Crystal  Symmetry  System  Method  N↑ − N↓ in the atom's Voronoi cell [electrons]
diamond cubic Si  Fd-3m  N on Si's site next to Zn on Si's site, charge 0, spin 1/2, about Cs symmetry, nucleus: Si with 4 Si at 2.36 to 2.38 Å, 3.86 Å from the atom with the most spin, mean of 2 alike  DD-PBE0 on HSE06 geometries  0.029